Computed values

Q: What does transition-state theory on r2SCAN+rVV10 give for the reaction In-O + H2O → In-OH + H-O of one molecule with one In-O bond in In₂O₃ glass (single site chosen for a low-energy TS and product: bond length 2.07 Å, In under attack bound to 5 O, departing O bound to 3 In with angles of 90° and 143° to that bond) (remark: not checked against measurements; a learned potential made the glass; other bonds change too; includes the molecule's move from another atom, where it may react more easily; rough, as the saddle's unstable mode wasn't resolved; the attacked bond doesn't fully break; a higher saddle may lie on the way; no tunnelling or back reaction)?
A: The base-10 logarithm of the ZPE-inclusive rate prefactor in s⁻¹ at 25 °C is 13.0, the base-10 logarithm of the ZPE-inclusive rate prefactor in s⁻¹ at 400 °C is 12.9 and the base-10 logarithm of the ZPE-inclusive rate prefactor in s⁻¹ at 900 °C is 12.9.

Task: estimate the GGA-PBEsol result for Sc-substituted wurtzite Zn₀.₆₇Mg₀.₃₃O (cation-site fraction 4.17%) with compensating cation vacancies (cation-site fraction 2.08%) (σ = 0, single SQS configuration, Zn₂₉Mg₁₆Sc₂O₄₈) (remark: the same calculation in r2SCAN+rVV10 missed its lab check).
Answer: εxx^∞ (x ⊥ c) 4.00 and extraordinary component of the high-frequency dielectric tensor, E ∥ c 4.10

Task: estimate the HSE06 on r2SCAN geometries result for an O atom (bonded to 2 In, 1 Ga and 1 Zn; 3.27 Å from the defect) at an O vacancy (charge 0; the missing O was bonded to 2 In and 1 Zn; nearest metals In at 1.8 Å, In at 1.8 Å, Zn at 2.9 Å, Zn at 3.4 Å and Ga at 3.6 Å) in amorphous InGaZnO4 (remark: such values missed their lab check; a learned potential made the glass).
Answer: ¹⁷O quadrupolar coupling constant C_Q -3.53 MHz

Task: estimate the HSE06 (partly with r2SCAN force constants) + T-matrix and Boltzmann transport result for Al-site Sb in zinc-blende AlP (charge state 0, 1×10²⁰ defects per cm³) (remark: the same calculation in r2SCAN missed its lab check; from a small supercell, whose images affect the defect strongly; rough, as an atom is too loosely held to be harmonic; the force constants are rough).
Answer: average phonon-defect scattering rate at 1 THz due to force-constant changes only 12 ns⁻¹, average phonon-defect scattering rate at 1.5 THz due to force-constant changes only 490 ns⁻¹, average phonon-defect scattering rate at 2 THz due to force-constant changes only 300 ns⁻¹, average phonon-defect scattering rate at 3 THz due to force-constant changes only 100 ns⁻¹, average phonon-defect scattering rate at 4 THz due to force-constant changes only 100 ns⁻¹ and average phonon-defect scattering rate at 6 THz due to force-constant changes only 63 ns⁻¹

Q: What does r2SCAN+rVV10 give for the etch step *Ti + *NH2 + HF(g) → *Ti-F + NH3(g) (HF turning NH2 into NH3; once the site has reacted with 2 HF) on bare TiN(100) (1.16 nm² cell) (remark: not checked against measurements; a barrierless path may exist; a higher saddle may lie on the way; its electronic state is in doubt; the saddle covers only a later part of the step; the saddle covers only part of the step)?
A: The energy barrier of the back reaction from the adsorbed products is 0.47 eV.

Task: estimate the r2SCAN+rVV10 result for the reaction C8H17S* → C8H16 + SH* at a full inhibitor layer of 1-octanethiol (bound by OctSH + OH* → C8H17S* + H2O; 4.5 per nm²) on amorphous Al2O3 with 7.2 OH per nm² (1.11 nm² cell) (remark: one patch of a glass that a learned potential made; the slab has a lower form).
Answer: dTS(H–S) of the bond formed in the reaction 2.21 Å, S–C separation at the saddle point for the bond that breaks 2.80 Å, C–H separation at the saddle point for the bond that breaks 1.24 Å and lower limit of the transition-state imaginary frequency 881 cm⁻¹

Task: estimate the PBEsol ΔSCF on r2SCAN+rVV10 geometries result for a C atom (in C5H5Ru; bonded to H, 2 C and Ru; one of 5 alike) of the adsorbed product of the step RuCp2 → Ru(C5H5)* + C5H5* on bare Rh(111) (coverage 1.01 per nm²) (remark: not checked against measurements; the product may have lower forms).
Answer: C 1s XPS chemical shift vs. C bonded to H, 2 C and Ru in RuCp2 vapor with the work function of the adsorbate-free surface added -0.35 eV

Q: What does PBEsol with a finer k-mesh on r2SCAN+rVV10 geometries give for a shorted capacitor of polar (Pca21) Hf0.5Zr0.5O2 (001) between B-ended TiB2(0001) electrodes (8 cation planes thick, ordered alloy, AlB2-type TiB2 strained to fit the film, abrupt single-domain model, polarization counted from cubic fluorite) (remark: the same calculation in r2SCAN+rVV10 missed its lab check; includes any change in the interface's bonding)?
A: The change in the interfacial barrier EC − EF on ferroelectric switching (P away from minus toward the electrode) is -0.60 eV.

Task: estimate the transition-state theory on ωB97M-V//r2SCAN+rVV10 result for the reaction N-H* + Ru(EtCp)(dmpd) → N-Ru(dmpd)* + EtCpH (Ru(EtCp)(dmpd) = (2,4-dimethylpentadienyl)(ethylcyclopentadienyl)ruthenium) on AlN(0001) fully covered by NH₂ and NH₃ in a 3:1 ratio, one per top Al site (1.00 nm² slab cell, gas phase at 10 Pa) (remark: r2SCAN+rVV10 missed its lab check on sticking probabilities; crowded by its periodic images; the polar slab has an unscreened field; with estimated vibrations).
Answer: common logarithm of the forward reaction rate coefficient (per second, from the adsorbed state) at 250 °C -22.3

Q: What does harmonic transition-state theory on RPBE//rev-vdW-DF2 give for the reaction cyclo[C(CH2CH3)(SiI)CHCHCHCH]* → (EtCp)* + SiI* on Ni/Si-terminated NiSi(111)?
A: The log10 of the forward rate constant in s⁻¹ at 200 °C is 7.6, the log10 of the forward rate constant in s⁻¹ at 300 °C is 8.8, the log10 of the forward rate constant in s⁻¹ at 400 °C is 9.6 and the log10 of the backward rate constant in site⁻¹ s⁻¹ at 300 °C and unit coverages is -1.8.

Q: What does GGA-PBEsol give for the band of the antisymmetric N-H stretch of NH2 bonded to Si (2 modes per cell) at the reacting site after the step N-H* + HfCl4 → N-HfCl3* + HCl on Si(100)-(2×1), with one NH2 and one H on each dimer, and every NH2 on the same side of the row (1.2 nm² cell) (remark: the product may have lower forms)?
A: The mean bond length ⟨r⟩ of the stretching bonds is 1.022 Å.

Q: What does r²SCAN give for a Zn atom (bonded to 4 O; 3.57 Å from the defect) at interstitial H (charge -1; as a hydroxyl; nearest metals Zn at 2.2 Å, Zn at 2.4 Å, Zn at 2.4 Å, Ga at 2.6 Å and In at 2.9 Å) in amorphous In-Ga-Zn oxide (In:Ga:Zn = 1:1:4) (remark: not checked against measurements; a learned potential made the glass; it may ionize in a larger cell; metals trap two of the electrons, and in HSE06 such forms are almost never as stable as charge +1; without the cell's charged background, about 0.2 eV higher per unit of positive charge; with the core hole its sign may differ)?
A: The initial-state Zn 1s core-level binding energy shift relative to the Zn average in the defect-free film is -0.18 eV and the ΔEB(Zn 1s, initial state) with respect to the same site in the defect-free cell is -0.01 eV.

Q: What does r²SCAN give for Pd substituting for Mo at the (110) stacking fault in MoSi₂ (space group I4/mmm, #139) (rigid-body shift (1/4)[1-11]) (remark: not checked against measurements)?
A: The segregation energy at the site closest to the fault plane (negative = bound) is 0.541 eV and the ΔE_seg (most favorable site near the fault, negative = segregation favored) is -0.079 eV.

Q: What does r2SCAN+rVV10 give for Ni-doped tetragonal (P42/nmc) ZrO₂ with Ni on 3.12% of cation sites and compensating vacancies on 1.56% of O sites (σ = 0, single SQS configuration, Zr₃₁NiO₆₃) (remark: not checked against measurements)?
A: The average high-frequency dielectric constant ε∞ is 5.10.

Q: What does HSE give for P-site Sn in zinc-blende BP (space group F-43m, #216) (in the q = -1 charge state)?
A: The diagonal element of the isotropic on-site force-constant matrix of Sn is 21.4 eV/Å².

Q: What does harmonic transition-state theory on r2SCAN+rVV10//rev-vdW-DF2 give for the conversion of the SiHOC(CH₃)(CHC(CH₃)(O)) adsorbate to acetylacetonate and SiH adspecies at the Ru/Si-terminated (110) surface of the CsCl-type phase of RuSi (acac: acetylacetonate) (remark: the same calculation in rev-vdW-DF2 missed its lab check on barriers; close to its periodic image, so may depend on the cell's size)?
A: The log10 of the forward rate constant in s⁻¹ at 200 °C is 2.1, the log10 of the forward rate constant in s⁻¹ at 300 °C is 4.0, the log10 of the forward rate constant in s⁻¹ at 400 °C is 5.3 and the log10 of the backward rate constant in site⁻¹ s⁻¹ at 300 °C and unit coverages is 7.9.